{"compound": "monoclinic Sb₄Se₃SI₄", "space_group": "Pm", "system": "+1% uniaxial deformation along [100]", "method": "PET-OMAD-S+D3(BJ) (machine-learned potential)", "volume per atom [Å^3/atom]": 27.8}
{"compound": "rhombohedral Cd₂GeSiO₆", "space_group": "R3", "system": "+2.4% uniaxial deformation along [0001], cell otherwise fixed", "method": "GGA-PBEsol", "remark": "without LO-TO splitting", "top zone-centre optical mode [1/cm]": 698}